crystal & system & functional & remark & result \\
\hline
SiGe (F-43m) at a substitutional Al doping level of 3.7×10²⁰ cm⁻³ (Ge-site dopant fraction x = 1.56%) & ordered alloy, periodic array of neutral dopants, at the undoped r2SCAN lattice, no spin-orbit coupling & LAK on r2SCAN geometries & not checked against measurements & shift of the valence band edge on doping (aligned at the host's cores) 0.064 eV; spectral weight kept by the valence band edge 96 %; share of the valence band edge on Al 1.6 %; shift of the conduction band edge on doping (aligned at the host's cores) 0.026 eV; spectral weight kept by the conduction band edge 99 %; share of the conduction band edge on Al 0.3 % \\
heavily aluminum-doped germanium (Fd-3m, 3.12% of sites substituted, 1.4×10²¹ cm⁻³) & periodic array of neutral dopants, at the undoped r2SCAN lattice, no spin-orbit coupling, conduction band edge taken at L & HSE06 on r2SCAN geometries & not checked against measurements & shift of the valence band edge on doping (aligned at the host's cores) 0.131 eV; spectral weight kept by the valence band edge 97 %; share of the valence band edge on Al 2.3 %; shift of the conduction band edge on doping (aligned at the host's cores) 0.113 eV; spectral weight kept by the conduction band edge 94 %; share of the conduction band edge on Al 1.3 % \\
3C-SiC (F-43m) with Ge on 6.25% of the Si sites (3.0×10²¹ cm⁻³) & periodic array of neutral dopants, at the undoped r2SCAN lattice, no spin-orbit coupling & r²SCAN & not checked against measurements & shift of the valence band edge on doping (aligned at the host's cores) 0.015 eV; spectral weight kept by the valence band edge 98 %; share of the valence band edge on Ge 2.4 %; shift of the conduction band edge on doping (aligned at the host's cores) 0.041 eV; spectral weight kept by the conduction band edge 98 %; share of the conduction band edge on Ge 4.8 % \\
SnO2 (P42/mnm) with Sb on 3.12% of the Sn sites (8.6×10²⁰ cm⁻³) & periodic array of neutral dopants, at the undoped r2SCAN lattice, no spin-orbit coupling & LAK on r2SCAN geometries & not checked against measurements & shift of the valence band edge on doping (aligned at the host's cores) -0.034 eV; spectral weight kept by the valence band edge 98 %; share of the valence band edge on Sb 0.0 %; shift of the conduction band edge on doping (aligned at the host's cores) -0.145 eV; spectral weight kept by the conduction band edge 98 %; share of the conduction band edge on Sb 4.4 % \\
Fd-3m Ge_(1−x)C_x with x = 1.56% (6.8×10²⁰ substitutional C atoms per cm³) & periodic array of neutral dopants, at the undoped r2SCAN lattice, no spin-orbit coupling, conduction band edge taken at L & r²SCAN & not checked against measurements; the doped cell is a semimetal & shift of the valence band edge on doping (aligned at the host's cores) -0.021 eV; spectral weight kept by the valence band edge 96 %; share of the valence band edge on C 1.3 %; shift of the conduction band edge on doping (aligned at the host's cores) -0.090 eV; spectral weight kept by the conduction band edge 94 %; share of the conduction band edge on C 1.2 % \\
InGaZnO4 (R3m) doped with thallium to 7.7×10²⁰ atoms/cm³ (6.25% of the indium sites) & Ga and Zn on separate crystal planes, periodically arranged neutral dopants, cell fixed to the undoped r2SCAN one, spin-orbit interaction omitted & r²SCAN & not checked against measurements & shift of the valence band edge on doping (aligned at the host's cores) 0.003 eV; spectral weight kept by the valence band edge 100 %; share of the valence band edge on Tl 0.1 %; shift of the conduction band edge on doping (aligned at the host's cores) -0.070 eV; spectral weight kept by the conduction band edge 98 %; share of the conduction band edge on Tl 4.6 % \\
F-43m phase of GaAs with N-for-As substitution at 6.25% of the As positions (doping level 1.4×10²¹ cm⁻³) & periodic array of neutral dopants, at the undoped r2SCAN lattice, no spin-orbit coupling & r²SCAN & not checked against measurements & shift of the valence band edge on doping (aligned at the host's cores) -0.081 eV; spectral weight kept by the valence band edge 90 %; share of the valence band edge on N 2.8 %; shift of the conduction band edge on doping (aligned at the host's cores) -0.742 eV; spectral weight kept by the conduction band edge 74 %; share of the conduction band edge on N 6.3 % \\
ZnO (P63mc) with Hf on 2.78% of the Zn sites (1.2×10²¹ cm⁻³) & periodic array of neutral dopants, at the undoped r2SCAN lattice, no spin-orbit coupling & TASK on r2SCAN geometries & not checked against measurements & shift of the valence band edge on doping (aligned at the host's cores) 0.005 eV; spectral weight kept by the valence band edge 83 %; share of the valence band edge on Hf 0.1 %; shift of the conduction band edge on doping (aligned at the host's cores) -0.136 eV; spectral weight kept by the conduction band edge 99 %; share of the conduction band edge on Hf 1.4 % \\
hexagonal ZnO (P63mc) with Zr substituting for 6.25% of the Zn atoms (2.6×10²¹ cm⁻³) & periodic array of neutral dopants, at the undoped r2SCAN lattice, no spin-orbit coupling & LAK on r2SCAN geometries & not checked against measurements & shift of the valence band edge on doping (aligned at the host's cores) 0.046 eV; spectral weight kept by the valence band edge 67 %; share of the valence band edge on Zr 0.1 %; shift of the conduction band edge on doping (aligned at the host's cores) -0.083 eV; spectral weight kept by the conduction band edge 94 %; share of the conduction band edge on Zr 2.3 % \\
InGaZnO4:Tl (R3m, 11.1% substitution on the In site, [Tl] = 1.4×10²¹ cm⁻³) & crystal with Ga and Zn in separate layers, periodic array of neutral dopants, at the undoped r2SCAN lattice, no spin-orbit coupling & TASK on r2SCAN geometries & not checked against measurements & shift of the valence band edge on doping (aligned at the host's cores) 0.011 eV; spectral weight kept by the valence band edge 100 %; share of the valence band edge on Tl 0.1 %; shift of the conduction band edge on doping (aligned at the host's cores) -0.215 eV; spectral weight kept by the conduction band edge 93 %; share of the conduction band edge on Tl 13 % \\
monoclinic β polymorph of Ga2O3 (C2/m) with Ga-site La doping (site fraction 8.33%, dopant density 3.2×10²¹/cm³) & periodic array of neutral dopants, site beside 6 O, at the undoped r2SCAN lattice, no spin-orbit coupling & HSE06 on r2SCAN geometries & not checked against measurements & shift of the valence band edge on doping (aligned at the host's cores) -0.063 eV; spectral weight kept by the valence band edge 63 %; share of the valence band edge on La 1.9 %; shift of the conduction band edge on doping (aligned at the host's cores) 0.306 eV; spectral weight kept by the conduction band edge 82 %; share of the conduction band edge on La 1.0 % \\
hexagonal ZnO (P63mc) with La substituting for 2.78% of the Zn atoms (1.2×10²¹ cm⁻³) & periodic array of neutral dopants, at the undoped r2SCAN lattice, no spin-orbit coupling & TASK on r2SCAN geometries & not checked against measurements & shift of the valence band edge on doping (aligned at the host's cores) 0.000 eV; spectral weight kept by the valence band edge 89 %; share of the valence band edge on La 0.1 %; shift of the conduction band edge on doping (aligned at the host's cores) 0.009 eV; spectral weight kept by the conduction band edge 94 %; share of the conduction band edge on La 1.3 % \\
Si3Ge:N (P-4m2, 12.5% of Ge sites, [N] = 1.5×10²¹ cm⁻³) & ordered alloy, periodic array of neutral dopants, at the undoped r2SCAN lattice, site symmetry m, no spin-orbit coupling & r²SCAN & not checked against measurements; another form is close in energy, and other methods may prefer it & shift of the valence band edge on doping (aligned at the host's cores) -0.101 eV; spectral weight kept by the valence band edge 75 %; share of the valence band edge on N 3.6 %; spin splitting of the valence band edge (minority minus majority) -0.019 eV \\
2H-stacked MoS2 (P63/mmc) in which phosphorus substitutes for 2.08% of the sulfur atoms (impurity density 7.7×10²⁰ cm⁻³) & bulk layered crystal, periodic array of neutral dopants, at the undoped r2SCAN+rVV10 lattice, no spin-orbit coupling & HSE06 on r2SCAN+rVV10 geometries & not checked against measurements & shift of the valence band edge on doping (aligned at the host's cores) 0.174 eV; spectral weight kept by the valence band edge 93 %; share of the valence band edge on P 4.0 %; shift of the conduction band edge on doping (aligned at the host's cores) 0.025 eV; spectral weight kept by the conduction band edge 98 %; share of the conduction band edge on P 0.1 % \\
2H-stacked WS2 (P63/mmc) in which chlorine substitutes for 1.56% of the sulfur atoms (impurity density 5.7×10²⁰ cm⁻³) & bulk layered crystal, periodic array of neutral dopants, at the undoped r2SCAN+rVV10 lattice, no spin-orbit coupling & r2SCAN on r2SCAN+rVV10 geometries & not checked against measurements & shift of the valence band edge on doping (aligned at the host's cores) -0.024 eV; spectral weight kept by the valence band edge 99 %; share of the valence band edge on Cl 0.2 %; spin splitting of the valence band edge (minority minus majority) 0.003 eV; shift of the conduction band edge on doping (aligned at the host's cores) -0.081 eV; spectral weight kept by the conduction band edge 85 % \\
InGaZnO4:Sb (R3m, 25% substitution on the Ga site, [Sb] = 3.1×10²¹ cm⁻³) & crystal with Ga and Zn in separate layers, periodic array of neutral dopants, at the undoped r2SCAN lattice, no spin-orbit coupling & HSE06 on r2SCAN geometries & not checked against measurements & shift of the valence band edge on doping (aligned at the host's cores) 0.040 eV; spectral weight kept by the valence band edge 84 %; share of the valence band edge on Sb 0.3 % \\